AlCu2Nb (P4/mmm, no. 123) was studied in HSE12s, where its calculated E_gap equals 0.00 eV. Within CAM-B3LYP, PdPt5S12 (C2/m, no. 12) (+0.8% uniaxial strain along [100]) is found to have a calculated E_gap of 3.60 eV. Within DFT-PBEsol, CuClI (P-1) (P-1 order with 62% unlike pairs) is found to have a calculated E_gap of 0.00 eV. Within rSCAN, YSi2 (P6/mmm) (+1.12% shear strain between [1-100] and [11-20]) is found to have a calculated E_gap of 0.00 eV. In the lab, unstrained YSi2 (phase not stated) shows a band gap of 0 eV (metallic, no gap).